DFT results

## amorphous In-Ga-Zn oxide (In:Ga:Zn = 2:1:1), O atom (bonded to 2 In and 1 Ga; 3.86 Å from the defect) at interstitial H (charge +1; as a hydroxyl; nearest metals In at 2.4 Å, In at 2.5 Å, Ga at 2.6 Å, In at 2.8 Å and In at 3.0 Å)
LAK on r2SCAN geometries results
remark: such values missed their lab check; a learned potential made the glass
quadrupole coupling C_Q of ¹⁷O: 4.23 MHz

## amorphous In-Ga oxide (In:Ga = 3:1), Ga atom (bonded to 5 O; 3.35 Å from the defect) at an O vacancy (charge 0; the missing O was bonded to 3 In and 1 Ga; nearest metals Ga at 1.5 Å, In at 1.8 Å, In at 2.4 Å, In at 3.3 Å and Ga at 3.3 Å)
DFT (r2SCAN) results
remark: such values missed their lab check; a learned potential made the glass
quadrupole coupling C_Q of ⁷¹Ga: 13.9 MHz
field-gradient asymmetry η: 0.78

## TiOCl₂⁺ → TiOCl⁺ + Cl (gas phase)
ωB97M-V//ωB97X-D3(BJ) results
remark: not checked against measurements
dissociation energy at 0 K: 1.46 eV

## bare Al(100) following fluorine adsorption, 6.3 × 10¹⁴ cm⁻² F added, removal of one surface atom as AlF3(g), A = 1.27 nm² per surface cell
r2SCAN+rVV10 results
remark: not checked against measurements; a rebuilt layer, which a real surface needn't reach; an upper bound
removal energy (at the easiest site found, with any ligands taken from the surface): 2.36 eV

## amorphous MoO₃ with an OH density of 4.1 nm⁻², as a model of native Mo oxide, reaction O-H* + HfCp(OMe)3 → O-Hf(C5H5)(OMe)2* + MeOH (HfCp(OMe)3 = (cyclopentadienyl)trimethoxohafnium), in-plane cell area 1.46 nm², pressure of the gas 10 Pa
transition-state theory on optB88-vdW//r2SCAN+rVV10 results
remark: r2SCAN+rVV10 missed its lab check on sticking probabilities; an upper limit; from a constrained structure, not a true saddle; one patch of a glass that a learned potential made; with estimated vibrations
log10 of the reaction probability per collision (250 °C): 0.0

## Mo(110) slab with a p(2×1) array of O adatoms in threefold-coordinated hollows (½ monolayer), F atom (bonded to C; one of 6 alike) of intact adsorbed hexafluoroacetylacetone (enol), coverage = 0.89/nm2
RPBE ΔSCF on r2SCAN+rVV10 geometries results
remark: its lab check passed, but had no case like this; at best metastable, as a reacted form is lower
core-level F 1s binding energy (from the Fermi level, calibrated to one measured line): 687.39 eV

## m-ZrO₂, substitutional Si on the Zr site, in the q = 0 charge state
DFT (r2SCAN) results
Bader charge of O (one atom 1.6 Å from the defect's centre): -1.50 e
Bader charge of O (mean over 3 atoms 1.7 Å from the defect's centre): -1.49 e
Bader charge of O (one atom 2.8 Å from the defect's centre): -1.30 e
Bader charge of Zr (one atom 2.9 Å from the defect's centre): 2.64 e
Bader charge of O (mean over 2 atoms 3.0 Å from the defect's centre): -1.29 e
Bader charge of Zr (one atom 3.1 Å from the defect's centre): 2.66 e

## EtOH adsorbed on bare bixbyite Y2O3(111), coverage 0.52 per nm², reacted: split into C2H5O (on Y) and H (on O), 1 O-H bond opened
HSE06-D3//r2SCAN+rVV10 results
remark: other products may be lower
reactive adsorption energy from the gas (negative if exothermic): -2.56 eV

## NO adsorbed on N-terminated ε-TaN(10-11)
rev-vdW-DF2 results
remark: this method missed its lab check on binding energies
harmonic free energy of adsorption at 10 Pa (200 °C): -3.14 eV
harmonic free energy of adsorption at 10 Pa (300 °C): -2.87 eV
harmonic free energy of adsorption at 10 Pa (400 °C): -2.62 eV

## isolated H adatom on an unsupported 1T-HfSe₂ monolayer
hybrid DFT (HSE06) results
remark: such sites, shapes and spins missed their lab check
height of the H atom above the sheet's outer atomic plane (charge -1): 0.62 Å
Bader charge of the H atom (charge -1): -0.37 e

## gas-phase reaction BMe2(OEt) → BMe2(OH) + C2H4
ωB97M-V//PBE0-D3(BJ) results
remark: not checked against measurements
activation enthalpy at 298 K (one step): 267.9 kJ/mol
Gibbs energy of activation at 298 K and 1 bar (one step): 265 kJ/mol
Gibbs energy of activation at 500 K and 1 bar (one step): 264 kJ/mol
Gibbs energy of activation at 700 K and 1 bar (one step): 263 kJ/mol

## Si(100)-(2×1), with one H on each dimer atom, band of the antisymmetric deformation of CH3 bonded to Si (6 modes per cell) at the reacting site after the step Si-H* + SiMe3Cl → Si-SiMe3* + HCl, 1.2 nm² cell
DFT-PBEsol results
remark: the product may have lower forms
harmonic wavenumber (intensity-weighted mean): 1374 cm-1

## gas-phase ion-pair formation e⁻ + BMe(OH2) → B(OH2)⁻ (as loosely held pieces) + CH3⁺ + e⁻
B2GP-PLYP-D3(BJ)//ωB97X-D3(BJ) results
remark: not checked against measurements
thermochemical threshold energy at 0 K: 7.86 eV

## gas-phase reaction GaMe2(NHEt) → GaHMe2 + HN=CHMe
transition-state theory on r2SCAN-D4//PBE0-D3(BJ) results
remark: not checked against measurements; the saddle lies below the separated products
log10 of the high-pressure rate constant in s⁻¹ (200 °C): -2.1
log10 of the high-pressure rate constant in s⁻¹ (300 °C): 0.6
log10 of the high-pressure rate constant in s⁻¹ (400 °C): 2.4

## cubic Ir (No. 225), unsupported (110) film with a thickness of 0.41 nm, made, 3 ML thick
PBEsol + non-self-consistent spin-orbit coupling on rescaled r2SCAN geometries results
density of states at the Fermi level: 1.33 states/(eV atom)

## gaseous Co(CO)2(NO)(PH3), name: dicarbonyl(nitrosyl)(phosphine)cobalt
r2SCAN-D4//ωB97X-D3(BJ) results
remark: not checked against measurements; the double hybrid and the other functionals disagree
vertical electron affinity: 0.50 eV

## amorphous ternary oxide containing indium and gallium in a mole ratio of 1 to 2, O vacancy (charge +1; the missing O was bonded to 2 In and 1 Ga; nearest metals Ga at 1.9 Å, In at 2.7 Å, Ga at 3.0 Å, Ga at 3.2 Å and In at 3.2 Å)
DFT (r2SCAN) results
remark: not checked against measurements; a learned potential made the glass; it may ionize in a larger cell; this form is never the stable one in HSE06
standard deviation of the whole ESR pattern from In, Ga and H hyperfine splittings: 155.2 mT
standard deviation of the whole ESR pattern from In, Ga and H hyperfine splittings (without the nucleus that adds most): 25.4 mT
participation ratio of the spin (as a share of a cell of about 180 atoms): 0.021

## dissociation of adsorbed CH₂CHCHCH into CHCHCHCH* and H* on Si-terminated C54 TiSi₂(111)
r2SCAN+rVV10//rev-vdW-DF2 results
remark: the same calculation in rev-vdW-DF2 missed its lab check; the surface itself rearranges
activation barrier from the adsorbed reactant: 1.08 eV

## hexagonal Pd₂Si (No. 189), H interstitial migration, along [001], the slowest diffusion direction, tunneling neglected
PBEsol + harmonic transition-state theory on rescaled r2SCAN geometries and vibrations results
remark: not checked against measurements
log10 of the diffusivity in m²/s (100 °C): -13.9
log10 of the diffusivity in m²/s (400 °C): -10.8
log10 of the diffusivity in m²/s (800 °C): -9.4
activation energy of diffusion (Arrhenius slope at 400 °C): 0.51 eV
log10 of the diffusion prefactor D0 in m²/s (400 °C): -6.9

## an O vacancy near the interface of amorphous HfO2 on monolayer MoS2, 6.1 Å into the amorphous HfO2 from interface 1, total charge +1, reaction: H in the O vacancy → the vacancy + H on a nearby anion
r2SCAN+rVV10 results
remark: one path at one site in one model; only H's modes are counted, with one too many at the saddle; not checked against measurements
zero-point correction to the forward barrier (with hydrogen): -0.028 eV
zero-point correction to the forward barrier (with deuterium): -0.020 eV
zero-point correction to the reverse barrier (with hydrogen): -0.133 eV
zero-point correction to the reverse barrier (with deuterium): -0.094 eV
zero-point correction to the reaction energy (with hydrogen): 0.105 eV
zero-point correction to the reaction energy (with deuterium): 0.074 eV

## gaseous PI3, name: phosphorus triiodide
B2GP-PLYP-D3(BJ)//ωB97X-D3(BJ) results
vertical ionization energy: 8.85 eV

## one N atom replacing one O atom in amorphous In-Zn oxide (In:Zn atomic ratio 1:2), O site, first shell in the undefected cell: 2 Zn at 1.95, 2.03 Å + 2 In at 2.12, 2.51 Å
DFT (r2SCAN) results
remark: a learned potential made the glass; not checked against measurements, and a related check on crystals missed; one site in one model; includes a lasting rearrangement of the glass
transition level above valence band (+1/-1): 0.87 eV

## silicon-germanium bond oxidation by an aqueous etchant of H₂O₂ plus HCl in the Si(GeH₃)(OH)₂-GeH₃ cluster used to model SiGe, 1 mol dm⁻³ preassociated etchant, 3 further water molecules treated explicitly, oxidation in more than one elementary step
LC-ωPBE-D3(BJ)/SMD//B3LYP-D4 results
remark: this method missed its lab check; ωB97M-V's barriers for Ge and SiGe are far above those from measured etch rates
Gibbs energy barrier at 25 °C (largest rise from the reactants or any minimum reached first): 109.9 kJ/mol
log10 of the Eyring rate per bond in s⁻¹ (25 °C, 1 mol/L of preassociated etchant): -6.5

## wurtzite GaN, substitutional Be on the Ga site, N_defect = 1e20 cm^-3, charge state -1, free-carrier scattering omitted
PBEsol (partly with r2SCAN force constants) + T-matrix and Boltzmann transport results
remark: the same calculation in r2SCAN missed its lab check on dopants that give free carriers; the defect's scattering is probably a little low
mean phonon-defect scattering rate from the force-constant change alone (1 THz): 0.0061 ns⁻¹
mean phonon-defect scattering rate from the force-constant change alone (1.5 THz): 0.042 ns⁻¹
mean phonon-defect scattering rate from the force-constant change alone (2 THz): 0.17 ns⁻¹
mean phonon-defect scattering rate from the force-constant change alone (3 THz): 1.3 ns⁻¹
mean phonon-defect scattering rate from the force-constant change alone (4 THz): 8.9 ns⁻¹
mean phonon-defect scattering rate from the force-constant change alone (6 THz): 25 ns⁻¹